Simulation summary

Q: What does r2SCAN meta-GGA give for La5B2N6 [C2/m]?
A: The formation energy from the elements is -1.54 eV atom⁻¹.

Q: What does r2SCAN+rVV10 give for FeCr(BO3)2 [P21/c]?
A: The formation energy from the elements is -2.37 eV atom⁻¹.

Q: What does r2SCAN meta-GGA give for trigonal Sr4Ta2O9 [P-3m1]?
A: The formation energy from the elements is -3.21 eV atom⁻¹.

Q: What does r2SCAN+rVV10 give for Lu3Zn2P3S2 [R3m]?
A: The formation energy from the elements is -1.47 eV atom⁻¹.

Q: What does r2SCAN+rVV10 give for tetragonal Li2SrAs2 [I4/mmm]?
A: The formation energy from the elements is -1.00 eV atom⁻¹.

In the lab, SeO2 (P42/mbc) shows a formation enthalpy of -230.1 kJ/mol, or -0.7949 eV/atom (298 K).
Task: estimate the r2SCAN+D4 result for tetragonal selenium dioxide (Se4O8) [I-4].
Answer: formation energy from the elements -0.65 eV atom⁻¹

Q: What does DFT (PBE) give for Ge5O3(BO3)2Te4 [C2]?
A: The formation energy from the elements is -1.26 eV atom⁻¹.

Q: What does r2SCAN meta-GGA give for monoclinic Np3Zr2Si4 [P2_1/c]?
A: The formation energy from the elements is -0.71 eV atom⁻¹.

Task: estimate the r2SCAN meta-GGA result for Y2Ni2Ir2P3 [I-4m2].
Answer: formation energy from the elements -1.13 eV atom⁻¹

Q: What does r2SCAN meta-GGA give for orthorhombic Y2NiIr [Amm2]?
A: The formation energy from the elements is -0.65 eV atom⁻¹.

In experiments on AlPO4 (phase not stated), the formation enthalpy is -1733.8 kJ/mol (single crystal, 298 K).
Q: What does r2SCAN meta-GGA give for trigonal aluminium phosphate (AlPO4) [P-3]?
A: The formation energy from the elements is -2.82 eV atom⁻¹.

Q: What does r2SCAN meta-GGA give for rhombohedral KHgF3 [R-3c]?
A: The formation energy from the elements is -2.16 eV atom⁻¹.